Calculated properties

formula & system & theory & remark & isotropic N-14 hyperfine coupling of the atom with the most spin (charge state +4) [MHz] \\
\hline
V_O–N complex near the a-Al2O3/a-In3GaZn2O8 interface & 2.6 Å deep in a-In3GaZn2O8, measured from interface 1 & HSE06 hybrid DFT & one site in one model; the defect moves or rebonds away from this site; this method missed its lab check & 38.5 \\